Computed values

## MgZn2Ir (Fm-3m)
AM05+SOC results
theoretical band gap: 0.00 eV

## WVTe4 (P-6m2)
HSE06 results
electron effective mass m*: 1.52 m₀

## CsCl-type CoAl, ε_biax = +3% in the (111) plane
HSE03 results
wavenumber of the lowest-lying optical phonon at the Brillouin zone centre (negative if imaginary): 289.8 1/cm

## TiAlC2 (P4/mmm)
SevenNet-0 (machine-learned potential) results
Hill-averaged shear modulus GH: 125.3 GPa
Hill-averaged Young's modulus: 326.2 GPa
elastic stiffness coefficient c11: 437.6 GPa
elastic stiffness coefficient c12: 186.6 GPa
elastic stiffness coefficient c13: 186.3 GPa
elastic stiffness coefficient c33: 473.0 GPa